First-principles data

## stannic oxide, two-dimensional structure, uniaxially strained in-plane by +1%, normal to a shortest lattice vector
GGA-PBEsol results
energy relative to the unstrained cell: 1.045 meV/atom
uniaxial stress, positive in tension: 1.230 N/m

## LaLuRu₆Si₄ (P6/mmm, hexagonal), biaxially strained by -3% in the (0001) plane, cell otherwise fixed
PET-OMAD-S (machine-learned potential) results
energy relative to the unstrained cell: 37.22 meV/atom
mean in-plane stress, positive in tension: -13.49 GPa